| Formula | Space group | Case | Method | Remark | Result |
|---|---|---|---|---|---|
| Ge | - | W_{Ge} defect, total spin moment of 2 μB in the 0 charge state and 1 μB in the -1 charge state | DD-r2SCAN | the spin is unsure; such values missed their lab check | full width at half maximum of the emission band at 0 K for hole capture at charge -1 0.08 eV |
| amorphous oxide with a metal composition of In:Ga:Zn = 1:4:1 | - | O atom (bonded to 2 Ga and 1 Zn; 3.10 Å from the defect) at an O vacancy (charge 0; the missing O was bonded to 1 In, 1 Ga and 1 Zn; nearest metals Ga at 1.5 Å, In at 1.6 Å, Zn at 2.2 Å, Ga at 3.3 Å and Ga at 3.6 Å) | HSE06 on r2SCAN geometries | such values missed their lab check; a learned potential made the glass | electric quadrupole coupling constant C_Q of the O-17 nucleus 6.25 MHz |
| bare GaAs(110) | - | band of the symmetric C-H stretch of CH3 bonded to N (2 modes per cell) at the reacting site after the step SiMe3(NMe2) → SiMe3* + NMe2*, supercell cross-section 1.4 nm² | r2SCAN+rVV10 | the product may have lower forms | lowest harmonic frequency in the band 2913 cm-1; highest harmonic frequency in the band 2923 cm-1; harmonic frequency (E ⊥ surface) 2922 cm-1; harmonic vibrational frequency (E ∥ surface) 2917 cm-1 |
| B-Nb2O5 | No. 15 | Li_{i} defect | HSE06 hybrid DFT | a lower state may be missing; a less sure level; may be too deep; the host's gap is unsure; this method missed its lab check | (+1/0) level's depth below the conduction band minimum 0.06 eV |
| aqueous conversion of [Ba(C10H12N2O8)(H2O)2]²⁻ (roughly dodecahedral, singlet, ligand bound by 2 amine N and 4 carboxyl O) to [Ba(C10H12N2O8)(H2O)3]²⁻ (capped square antiprismatic, singlet, ligand bound by 2 amine N and 4 carboxyl O) | - | balanced by liquid water; ligand, in any protonation state: ethylenediaminetetraacetate | ωB97M-V/SMD//B3LYP-D4 with no outer waters | not checked against measurements | ΔG° at 25 °C 2.9 kJ mol⁻¹ |
| Al(CH3)Cl2 adsorbed on Al/Ru-terminated RuAl(110) | - | - | r2SCAN+rVV10//rev-vdW-DF2 | the same calculation in rev-vdW-DF2 missed its lab check on binding energies; the slab's lower magnetic state isn't used | Gibbs free energy change on adsorption (harmonic) at 200 °C and 10 Pa -1.09 eV; Gibbs free energy change on adsorption (harmonic) at 300 °C and 10 Pa -0.83 eV; Gibbs free energy change on adsorption (harmonic) at 400 °C and 10 Pa -0.57 eV |
| Sc/Nb-substituted BaTiO3 in the perovskite structure (1 Ti-site Sc and 1 Ti-site Nb per 8 f.u.) | - | lowest-energy configuration found, zero stress, space group Cm, pseudocubic axes with a ≤ b ≤ c | DFT-LDA | not checked against measurements; includes local shifts around the defects | average polar displacement of Ti along a 0.058 Å; mean polar off-centring of titanium along the b axis 0.058 Å; c component of the average Ti polar displacement 0.120 Å |
| sapphire (Al2O3) | - | (O_{i}–Cl_{O}) defect complex, charge 0, spin 1/2, about C1 symmetry, nucleus: Al with 7 O at 1.86 to 2.17 Å, 1.86 Å from the atom with the most spin | PBEsol on HSE06 geometries | this charge is never the stable one | ²⁷Al nuclear quadrupole coupling constant (NQCC) 1.30 MHz; integrated spin magnetization in the atom's Voronoi volume -0.004 electrons |
| the aqueous conversion of [La(C5H7O2)(OH)(H2O)4]⁺ (distorted pentagonal bipyramidal, singlet, ligand bound by 2 carbonyl O) to [La(C5H7O2)(OH)(H2O)3]⁺ (trigonal prismatic, singlet, ligand bound by 2 carbonyl O) | - | balanced by liquid water; ligand, in any protonation state: acetylacetonate | r2SCAN-D4/SMD//B3LYP-D4 with no outer waters | not checked against measurements | ΔG° at 25 °C 2.4 kJ mol⁻¹ |
| 4H-CSi | No. 186 | (B_{Si}–B_{Si}) defect complex, 4H polytype, charge 0, C1 symmetry, atom: the defect's B with the longer distance to its nearest C, with 3 C as neighbours | r2SCAN meta-GGA | - | highest local vibrational mode (LVM) frequency with only this atom allowed to move 754 cm-1; ν̃_E (intermediate-stiffness axis, all other atoms fixed) 741 cm-1; single-atom vibrational frequency in the softest direction with all other atoms frozen 574 cm-1 |
| amorphous oxide with a metal composition of In:Ga:Zn = 1:1:2 | - | Ga atom (bonded to 4 O; 3.85 Å from the defect) at an O vacancy with one H 4.3 Å away (charge -1; as H on metal; the missing O was bonded to 2 In and 2 Zn; the metals nearest to the vacant site are In at 1.7 Å, Zn at 1.9 Å, Zn at 2.0 Å, Zn at 2.6 Å and Zn at 3.3 Å) | HSE06 on r2SCAN geometries | such values missed their lab check; a learned potential made the glass; it may ionize in a larger cell; metals trap two of the electrons, and in HSE06 such forms are almost never as stable as charge +1; includes a lasting rearrangement of the glass | C_Q(⁷¹Ga) 22.8 MHz |
| OZn | - | Rh_{Zn} defect, charge +1, spin 1, about C3v symmetry, nucleus: O with 3 Zn at 1.98 Å and 1 Rh at 2.08 Å, 2.08 Å from the atom with the most spin | HSE06 hybrid DFT | - | ¹⁷O A-tensor eigenvalue of smallest magnitude -0.18 MHz; intermediate-magnitude principal value of the ¹⁷O hyperfine tensor -0.18 MHz; ¹⁷O HFC principal value A_ii (greatest in magnitude) 3.19 MHz; A_iso^core(¹⁷O) -1.65 MHz |